F-terminated monoclinic HfO2(001) (7.6 bridging F/nm²), N atom (bonded to N and O) of intact adsorbed N2O, surface concentration Γ = 0.95 nm⁻²
functional: HSE06 ΔSCF on r2SCAN+rVV10 geometries
remark: not checked against measurements; one of several forms of this termination; the surface is metastable, as it has a lower form; less sure, as electrons probably drifted into a level that the hole pulls down
core-level N 1s binding-energy shift (relative to N bonded to N and O in gaseous N2O): -0.67 eV